First-principles data

* Al3P2As in P3m1, No. 156, biaxial ε_∥ = +2.4%, (0001) plane: DFT-LDA hole mass (harmonic mean over directions) 0.303 m_e, energy relative to the unstrained cell 13.24 meV/atom, mean in-plane stress, positive in tension 4.114 GPa
* AgAlSeS in I212121: vdW-DF-cx hole mass (harmonic mean over directions) 0.999 m_e
* BiCuSCl2 in Cmcm, No. 63: r2SCAN meta-GGA (remark: doubtful) hole mass (harmonic mean over directions) 1.161 m_e
* GeSi3O8 in Immm, +1.5% shear strain between [010] and [001]: r2SCAN meta-GGA hole mass (harmonic mean over directions) 1.323 m_e
* WSSe, sheet: DFT (PBEsol) hole mass (harmonic mean over directions) 0.432 m_e
* SeSnO4 in Cmmm, No. 65: DFT (PBE) hole mass (harmonic mean over directions) 0.663 m_e
* 4H-ZnS, biaxial ε_∥ = -0.75%, (0001) plane: DFT (PBEsol) hole mass (harmonic mean over directions) 0.424 m_e, energy relative to the unstrained cell 1.236 meV/atom, mean in-plane stress, positive in tension -1.187 GPa; vs experimental value: unstrained ZnS (phase not stated): hole mass = 0.58 m_e (300 K, zincblende and wurtzite not distinguished)
* Sr2AlNbO6 in P4/mmm, -1% biaxial strain in the (100) plane: DFT (PBEsol) (remark: doubtful) hole mass (harmonic mean over directions) 1.228 m_e
* NbBiC2 in P6_3mc, No. 186, at 1 GPa: r2SCAN+D3(BJ)-ATM hole mass (harmonic mean over directions) 0.407 m_e
* HfSi7C8 in R3m, No. 160: DFT (PBE) (remark: doubtful) hole mass (harmonic mean over directions) 1.163 m_e
* TaK2AsO6 in Fm-3m, No. 225: DFT (PBE) (remark: doubtful) hole mass (harmonic mean over directions) 1.396 m_e
* GeSe, sheet: rVV10 hole mass (harmonic mean over directions) 0.246 m_e
* CdGeO2Cl2 in Pmm2, No. 25: DFT-LDA (remark: doubtful) hole mass (harmonic mean over directions) 1.120 m_e
* SbFeO3 in P4mm, No. 99: DFT-LDA (remark: doubtful) hole mass (harmonic mean over directions) 2.452 m_e
* Mg2GeSiN4 in P21, +1% biaxial strain in the (010) plane: GLLB-SC (remark: doubtful) hole mass (harmonic mean over directions) 1.904 m_e
* B4N3P in P-6m2, No. 187: r2SCAN+D3(BJ) (remark: doubtful: the gap is so narrow that the bands may be inverted) hole mass (harmonic mean over directions) 0.041 m_e